Simulation summary

1. Fe₂Bi₃SbF₁₆ [Cm, no. 8]: DFT-PBEsol formation energy -2.22 eV per atom
2. Sc₂GaAlN₄ [P2/m, no. 10], Sn_{Al}, 1 in 4: SCAN calculated maximum bandgap in the neighbourhood of the Fermi energy 1.754 eV, calculated HOMO-LUMO gap 0.000 eV
3. L12 Fe3Ga [Pm-3m], Pb substituting for Ga, 1 in 8: r2SCAN+rVV10 electronic DOS in a window of about ±0.4 eV centered on the Fermi energy 0.443 states/eV per atom, spin polarization near the Fermi level -36.78 %, total spin moment per cell 58.9 Bohr magnetons, highest spin moment of any atom 2.628 Bohr magnetons
4. WC-type TaN(11-20) surface, 7.3 Å film: optB88-vdW (remark: doubtful: it includes the strain energy of another functional's geometry) surface energy σ 3.43 J/m2